First-principles data

crystal & symmetry & system & method & remark & result & measured \\
\hline
V3CrO8 & Cmmm & Sc substituting for V (site 2 of 2), 1 in 6 & vdW-DF-cx & - & density of states within about 0.4 eV of the Fermi energy 0.325 states/eV per atom; spin polarization near the Fermi level 65.89 %; total spin magnetic moment of the cell 7.994 μ_B; highest spin magnetic moment among all atomic sites 2.175 μ_B & - \\
NiRu & R-3m, #166 & neutral nickel-on-ruthenium antisite, Ru-rich case, periodic cell with 32 atoms & rSCAN & doubtful: it includes the strain energy of another functional's geometry & defect formation energy -0.62 eV & - \\
B$_{4}$P$_{3}$N & P-43m, #215 & - & GW (G₀W₀@PBE) & - & calculated E$_{g}$ 1.36 eV & - \\
LaYRu6B4 & P6/mmm & - & MACE-MPA-0 (machine-learned potential) & - & formation enthalpy -0.43 eV/atom & - \\
Nb$_{3}$TaN$_{4}$(11-20) & P-6m2, #187 & 7.4 Å slab & GGA-PBE & doubtful: it includes the strain energy of another functional's geometry & surface energy 2.67 J m-2 & - \\
AlSc$_{2}$Y$_{3}$N$_{6}$ & P3m1, #156 & lead replacing scandium (site 2 of 2), substituted fraction x = 1/6 & GGA-PBE & doubtful: the moment doesn't fit the electron count, so bands are partly filled on this k-mesh & total spin magnetic moment of the cell 0.502 μ_B; highest spin magnetic moment among all atomic sites 0.111 μ_B & - \\
InGaN2 & Pmc21 & (010) surface, 17.7 Å film & GGA-PBE & - & surface energy 1.37 J m-2 & - \\
ε-Fe2N-type tungsten hemicarbide & - & nitrogen replacing carbon (site 2 of 2), substituted fraction x = 1/9 & GGA-PBE & - & ΔE$_{sub}$ 0.05 eV & - \\
In5AlP6 & Pm & neutral P vacancy (site 6 of 6), 24-atom cell & WC & doubtful & total spin magnetic moment of the cell 0.153 μ_B; highest spin magnetic moment among all atomic sites 0.011 μ_B & - \\
CoIr2 & C2/c & (001) surface, 6.5 Å film & GGA-PBEsol & - & work function 5.40 eV & - \\
α-MoSi2 & I4/mmm & neutral Si vacancy, 27-atom cell, Si-rich & SevenNet-l3i5 (machine-learned potential) & - & defect formation energy 1.24 eV & - \\
AlInP$_{2}$ & P-4m2, #115 & neutral indium-site vacancy, 32 atoms per supercell & GGA-PBEsol & - & mean outward relaxation of the nearest neighbours around the defect -0.247 Å; maximum host-atom displacement 0.329 Å & - \\
CuO & P42/mmc & (101) surface, 10.1 Å film & vdW-DF-cx & doubtful: it includes the strain energy of another functional's geometry & surface energy 0.91 J m-2 & - \\
Ga$_{5}$AlIn$_{2}$ & Fmmm, #69 & mercury replacing gallium (12-fold site), with 5% mercury & GGA-PBE & - & density of states within about 0.4 eV of the Fermi energy 0.405 states/eV per atom & - \\
SiGe$_{5}$N$_{8}$ & R-3m, #166 & neutral nitrogen-site vacancy (next to 4 Ge), pure-element reservoirs, 28-atom supercell & GGA-PBEsol & - & defect formation energy 2.74 eV & - \\
fcc cobalt metal(111) & - & 8.1 Å slab & LDA & doubtful: it includes the strain energy of another functional's geometry & surface energy 2.62 J m-2 & Co (Fm-3m): mean surface energy = 2.282 J/m² (high temperature, near melting point) \\
LiYGa4 & P-6m2 & (11-20) surface, 8.7 Å film & r²SCAN & - & work function 4.32 eV & - \\
NbTaAsP & Imm2, #44 & - & GGA-PBE & - & density of states within about 0.4 eV of the Fermi energy 0.226 states/eV per atom & - \\
InSb & - & (10-10) film, about 12 Å thick, with P for the outermost Sb & PBE+D3 & - & calculated E$_{g}$ 0.42 eV & - \\
β-Ge3N4 & P63/m & neutral Ge vacancy, 28-atom cell & MS2 & - & total spin magnetic moment of the cell 4 μ_B; highest spin magnetic moment among all atomic sites 0.620 μ_B & - \\
Al$_{4}$GaAs$_{4}$Sb & Cm, #8 & neutral arsenic-site vacancy (site 4 of 4), pure-element reservoirs, 30-atom supercell & LDA & doubtful: it includes the strain energy of another functional's geometry & defect formation energy 4.12 eV & - \\
rutile tin(IV) oxide & - & - & PBE+D3 & - & calculated direct band gap 0.557 eV & band gap = 3.59 eV (rutile) \\
Al$_{3}$CuLa & I4mm, #107 & - & GGA-PBEsol & - & density of states within about 0.2 eV of the Fermi energy 0.281 states/eV per atom & - \\
W2Mo2S3Se5 & P3m1 & - & revPBE & - & calculated widest gap in the density of states around E$_{F}$ 0.736 eV; calculated E$_{LUMO}$ − E$_{HOMO}$ 0.736 eV & - \\